DFT results

formula; space group; system; method; result
GaAlAsSb; R3m; +4.5% shear deformation between [1-100] and [11-20]; DFT-PBEsol; "⟨dNN⟩ 2.499 Å; shortest As–neighbor distance in the first coordination shell 2.459 Å; distance from arsenic to the furthest atom in its first coordination sphere 2.542 Å"
GaAlPAs; Pmm2; -0.5% (001) biaxial strain; GFN1-xTB (tight binding); average volume per atom 22 Å^3/atom
SrCaVO4; I4mm; -; CHGNet 0.3.0 (machine-learned potential); "G_VRH 36.91 GPa; E_VRH 99.35 GPa; elastic tensor component C11 140.9 GPa; elastic tensor component C12 67.59 GPa; elastic tensor component C13 101.8 GPa; elastic tensor component C33 172.0 GPa"
ordered HgS0.5Se0.5; R3m; using the Cd2SSe cell parameters; DFT-PBEsol; computed band gap Eg 0.0 eV